With SevenNet-l3i5 (machine-learned potential), we obtain for GeSc2SeTe3 (Imm2) (-1.2% biaxial strain in the (001) plane) an energy difference ΔE with respect to the unstrained lattice of 2.997 meV/atom and a mean in-plane stress (negative in compression) of -1.471 GPa.
Calculations on CdMnZnS3 (Imm2) (-0.75% biaxial strain in the (001) plane) with PET-OMat-S+D3(BJ) (machine-learned potential) yield an energy difference ΔE with respect to the unstrained lattice of 0.391 meV/atom and a mean in-plane stress (negative in compression) of -0.400 GPa.
Calculations on Ga₂AlAs₃ (P3m1, #156) (+2.4% isotropic strain within the (0001) plane) with PET-MAD-S 1.6 (machine-learned potential) yield an energy difference ΔE with respect to the unstrained lattice of 12.49 meV/atom and a mean in-plane stress (negative in compression) of 3.484 GPa.
Calculations on HfZrO₄ (hafnium zirconate) (P4̄m2, #115) (+2.4% isotropic strain within the (001) plane) with LDA yield an energy difference ΔE with respect to the unstrained lattice of 22.89 meV/atom and a mean in-plane stress (negative in compression) of 13.74 GPa.
Calculations on alpha-germanium(II) telluride (R3m, #160) (ε = +2.4% along [0001], all other strain components zero) with RPBE yield an energy difference ΔE with respect to the unstrained lattice of 0.732 meV/atom and a uniaxial stress (tension positive) of 0.478 GPa.
Calculations on α-trilithium nitride (+1.5% isotropic strain within the (101̄0) plane) with PBEsol yield an energy difference ΔE with respect to the unstrained lattice of 1.598 meV/atom and a mean in-plane stress (negative in compression) of 1.981 GPa.
With GFN1-xTB (tight binding), we obtain for δ′-dititanium nitride (I4₁/amd, #141) (+1.5% equibiaxial strain in (001), other strain components zero) an energy difference ΔE with respect to the unstrained lattice of 7.937 meV/atom and a mean in-plane stress (negative in compression) of 6.054 GPa.
Calculations on Tl₃SbTe₃ (R3m, #160) (under +2.25% shear between [0001] and [112̄0]) with PBEsol yield an energy difference ΔE with respect to the unstrained lattice of 0.494 meV/atom and a shear stress of 0.219 GPa.
Calculations on MgZnO₂ (R3̄m, #166) (-1.6% isotropic strain within the (0001) plane) with PET-OMAD-S (machine-learned potential) yield an energy difference ΔE with respect to the unstrained lattice of 5.956 meV/atom and a mean in-plane stress (negative in compression) of -6.353 GPa.
With PBEsol, we obtain for ScAlO3 perovskite (Pnma) (+1.5% biaxial strain in the (010) plane, other dimensions held) an energy difference ΔE with respect to the unstrained lattice of 6.485 meV/atom and a mean in-plane stress (negative in compression) of 7.742 GPa.
Calculations on HfZrGe₂O₈ (I4̄, #82) (-1% isotropic strain within the (100) plane) with PBE yield an energy difference ΔE with respect to the unstrained lattice of 2.447 meV/atom and a mean in-plane stress (negative in compression) of -3.606 GPa.
Calculations on PbSn₄Te₅ (I4/mmm, #139) (+3% isotropic strain within the (100) plane) with r2SCAN yield an energy difference ΔE with respect to the unstrained lattice of 14.99 meV/atom and a mean in-plane stress (negative in compression) of 2.297 GPa.
With PET-OMAD-S+D3(BJ) (machine-learned potential), we obtain for Al₄Se₃S (P3m1, #156) (ε_[112̄0] = +0.5%, uniaxial) an energy difference ΔE with respect to the unstrained lattice of 0.072 meV/atom and a uniaxial stress (tension positive) of 0.325 GPa.
With PET-OMAD-S (machine-learned potential), we obtain for Ta2VMoP4 (Pm) (+1% uniaxial strain along [010]) an energy difference ΔE with respect to the unstrained lattice of 0.876 meV/atom and a uniaxial stress (tension positive) of 1.852 GPa.
With PBEsol, we obtain for a 2D sheet of ZrCl (zirconium(I) chloride) (biaxial strain ε∥ = +0.8%) an energy difference ΔE with respect to the unstrained lattice of 1.320 meV/atom and an average in-plane stress (tensile positive) of 1.016 N/m.
With LAK, we obtain for cubic perovskite lanthanum aluminum oxide (+1% isotropic strain within the (001) plane) an energy difference ΔE with respect to the unstrained lattice of 2.135 meV/atom and a mean in-plane stress (negative in compression) of 3.667 GPa.
With SevenNet-0 (machine-learned potential), we obtain for HfNbN₂ (P6̄m2, #187) (ε_[112̄0] = +1%, uniaxial) an energy difference ΔE with respect to the unstrained lattice of 0.702 meV/atom and a uniaxial stress (tension positive) of 2.051 GPa.
Calculations on Ge₂CO₂ (I4̄m2, #119) (-2% isotropic strain within the (001) plane) with PBE+D3 yield an energy difference ΔE with respect to the unstrained lattice of 8.957 meV/atom and a mean in-plane stress (negative in compression) of -5.830 GPa.
With r2SCAN, we obtain for Pb2ZrTiO6 (Pmm2) (-1% biaxial strain in the (010) plane) (remark: doubtful: it includes the strain energy of another functional's geometry) an energy difference ΔE with respect to the unstrained lattice of -2.063 meV/atom.
Calculations on SiGe (Pmma) (-1% biaxial strain in the (100) plane) with GFN1-xTB (tight binding) yield an energy difference ΔE with respect to the unstrained lattice of 2.199 meV/atom and a mean in-plane stress (negative in compression) of -1.495 GPa.
Calculations on CoNiSi₄ (P4/mmm, #123) (-2.4% isotropic strain within the (001) plane) with GFN1-xTB (tight binding) yield an energy difference ΔE with respect to the unstrained lattice of 3.965 meV/atom and a mean in-plane stress (negative in compression) of -2.025 GPa.
With MACE-MPA-0 (machine-learned potential), we obtain for ReCrO₄ (Immm, #71) (ε_[001] = +0.75%, uniaxial) an energy difference ΔE with respect to the unstrained lattice of 0.542 meV/atom and a uniaxial stress (tension positive) of 2.122 GPa.
Calculations on Pb₂SnTiO₆ (R3m, #160) (+2% isotropic strain within the (0001) plane) with PET-OMAD-S (machine-learned potential) yield an energy difference ΔE with respect to the unstrained lattice of 9.135 meV/atom and a mean in-plane stress (negative in compression) of 5.474 GPa.
With PET-OMat-S (machine-learned potential), we obtain for Si₆C (R3m, #160) (ε_[112̄0] = -1.5%, uniaxial) an energy difference ΔE with respect to the unstrained lattice of 1.865 meV/atom and a uniaxial stress (tension positive) of -2.219 GPa.